compound, space group, system, theory, remark, result
"HfO₂(1̄11) (monoclinic phase, bare surface)", -, "etch step *Hf + *OH + HCl(g) → *Hf-Cl + H2O(g) (HCl turning OH into H2O; once the site has reacted with 1 HCl), 1.31 nm^2 surface supercell", r2SCAN+rVV10, -, QTAIM charge of the reacting O atom in the transition state -1.29 e; QTAIM charge of the reacting Cl atom in the transition state -0.44 e; QTAIM charge of the reacting H atom in the transition state 0.43 e
adsorbed CO₂ on Si(111):CH₃ with every surface Si site bearing one CH₃, -, "coverage 0.87 per nm², reacted: C2H3O2 (with CH3 from the surface, on Si)", r2SCAN+rVV10, not checked against measurements; other products may be lower, energy change on reactive adsorption of the gas-phase molecule (negative if exothermic) -0.60 eV
amorphous SiO₂ surface with an OH density of 4.1 nm⁻², -, "bis(ethylcyclopentadienyl)ruthenium adsorbed on a full inhibitor layer of 1,2,4-triazole (bound by triazole + OH* → C2H2N3* + H2O; 3.4 per nm²), less one molecule per cell,, at a gas pressure of 10 Pa, in a 1.45 nm² simulation cell", transition-state theory on rev-vdW-DF2//r2SCAN+rVV10, not checked against measurements; one patch of a glass that a learned potential made; the slab has a lower form; with estimated vibrations, "log10 θ_mol,eq (fractional, non-reactive) at 250 °C -7.0"
OsAl, Pm-3m, "(110) top surface, current in that plane and perpendicular to [001], single crystal with fully diffuse surfaces", r2SCAN + a Boltzmann size-effect model, not checked against measurements; its bulk resistivity comes from a calculation that missed its lab check, resistivity at 295 K for a film thickness of 5 nm 13.9 μΩ-cm; resistivity at 295 K for a film thickness of 10 nm 10.2 μΩ-cm; resistivity at 295 K for a film thickness of 20 nm 8.26 μΩ-cm